DFT results

Crystal	Symmetry	System	Functional	Electron affinity χ [eV]
SnVO(PO4)	P-1, no. 2	(010) surface, outermost layer a half layer of O, subsurface V, from the bulk band edges	r2SCAN+U	4.3